According to DFT-r2SCAN, Al5C3Ga7 (P1, no. 1) (remark: doubtful: it includes the strain energy of another functional's geometry) has a ΔE_mix vs. R-3m Ga4C and R-3m Al4C of -19.91 meV atom⁻¹. At the DFT-PBE level, Al10Ga2C3 (C2) (remark: doubtful) shows a ΔE_mix vs. R-3m Ga4C and R-3m Al4C of -38.24 meV atom⁻¹. According to PBE+D3, Al4C3Ga8 (C2, no. 5) (remark: doubtful: it includes the strain energy of another functional's geometry) has a ΔE_mix vs. R-3m Ga4C and R-3m Al4C of -23.58 meV atom⁻¹.